Simulation summary

Task: estimate the DFT-LDA result for a freestanding sheet of TlCuS (space group P4/nmm) (1-layer slab).
Answer: ionization potential 3.70 eV